Q: What does r2SCAN ΔSCF on r2SCAN+rVV10 geometries give for a surface Ti atom (bonded to 8 Si, and to Cl of the adsorbate; 0.1 Å above the adsorbate-free surface's top heavy atom) beside reacted ClF3 (split into Cl (on Ti) and 3 × F (on Ti)) on bare C54-TiSi2(001) (coverage 0.64 per nm²) (remark: its lab check passed, but had no case like this; the thin slab distorts; the surface is metastable, as it has a lower form; its calibration, in a metal, may not carry over; other products may be lower)?
A: The Ti 2p3/2 XPS peak position on a Fermi-referenced binding-energy scale calibrated with one measured line is 454.32 eV.

Q: What does r2SCAN+rVV10 give for AlCl3 adsorbate on β-phase Si3N4(0001) with 6.0 Si-H and 6.0 NH nm⁻² (coverage 0.67 per nm², intact) (remark: not checked against measurements)?
A: The adsorption energy relative to ½ Al2Cl6 is -0.87 eV.